Q: What does PBEsol give for substitutional Co (Co_Si) in diamond cubic elemental silicon in Fd3̄m, #227 (charge +1) (remark: from a small supercell, whose images affect the defect strongly; sensitive to a small gap between the defect's levels)?
A: The onsite force constant Φii of the cobalt atom along any direction is 13.4 eV/Å².

Q: What does B2GP-PLYP-D3(BJ)//ωB97X-D3(BJ) give for the InFCl⁻ + F dissociation channel of electron attachment to an isolated InF₂Cl molecule (remark: not checked against measurements)?
A: The thermochemical onset at 0 K is 1.08 eV.

Q: What does r²SCAN ΔSCF on HSE06 geometries give for a Hf atom (bonded to 6 O at 1.97 to 2.30 Å; 2.1 Å from the defect's centre; 4.0 Å into the orthorhombic Hf0.5Zr0.5O2 from the interface) at an O vacancy (charge 0; 5.7 Å into the orthorhombic Hf0.5Zr0.5O2 from the interface) in a stack of amorphous SiO₂ with an orthorhombic Hf₀.₅Zr₀.₅O₂(100) overlayer (remark: atoms' shifts narrowly missed their lab check; one small model of the interface; the alloy is an ordered stand-in; the frozen core made Hf's shifts 21% too large in test molecules)?
A: The Hf 4f BE shift vs. the same atom without the defect is -0.58 eV.

Q: What does CCSD(T)//ωB97X-D3(BJ) give for gas-phase dissociative attachment (e + Mo(OH)₄ → OH⁻ + Mo(OH)₃) (remark: not checked against measurements)?
A: The thermochemical onset at 0 K is 1.80 eV.

Q: What does PBEsol give for Ti diffusion along the (10-11)[1-210] symmetric tilt grain boundary in hcp Ru (remark: the same calculation in r2SCAN missed its lab check)?
A: The segregation energy referenced to the solute's lowest-energy site in bulk Ru (negative values favor segregation) is -0.27 eV.

Task: estimate the r²SCAN molecular dynamics result for the recoil ejection of CuCl from the surface of pristine Cu(111) after an uptake of 1.5 Cl atoms nm⁻² (kick along the outward normal to the group CuCl as a whole with ligands that it shared with its neighbours, which has 9 Cu-Cu and 2 Cl-Cu bonds to the surface and whose Cu lies 1.84 Å below the highest atom, 0.66 nm² cell at 0 K, one trajectory after a recoil of 4.85 eV).
Answer: ΔE_pot(t = 16.97 fs) 0.55 eV, ΔE_pot(t = 35.24 fs) 1.24 eV, ΔE_pot(t = 57.7 fs) 2.06 eV, ΔE_pot(t = 81.33 fs) 2.86 eV, ΔE_pot(t = 110.09 fs) 3.63 eV and ΔE_pot(t = 150.28 fs) 4.00 eV

Q: What does HSE06 on r²SCAN geometries give for an O atom (bonded to 3 In and 1 Ga at 1.92 to 2.25 Å) in amorphous In-Ga oxide (In:Ga = 2:1) (defect-free, quenched sample 2) (remark: such values missed their lab check; a learned potential made the glass)?
A: The C_Q(¹⁷O) is -3.10 MHz.

Task: estimate the PBE0-D3(BJ)//ωB97X-D3(BJ) result for IrCl₃ + CH₃OH → Ir(CH₃O)Cl₂ + HCl (gas-phase protonolysis) (remark: the same calculation in ωB97M-V missed its lab check on transition metals' reaction enthalpies; a ground state's spin is unsure; strong spin-orbit coupling is left out).
Answer: H(products) − H(reactants) at 298 K 27.1 kJ mol⁻¹